Computed values

crystal; case; theory; P-Ge distance at the transition state (a bond that the reaction forms) [Å]; H-H distance at the transition state (a bond that the reaction forms) [Å]; P-H distance at the transition state (a bond that the reaction breaks) [Å]; Ge-H distance at the transition state (a bond that the reaction breaks) [Å]; lower bound on the transition state's imaginary frequency [cm-1]
Ge(111)-H surface; "reaction PH3(g) + H* → PH2* + H2(g) (exchange with a surface group; the two bonds swap partners) at a surface Ge atom, slab model with a 1.25 nm² lateral cell"; r2SCAN+rVV10; 2.78; 0.96; 1.70; 1.90; 1038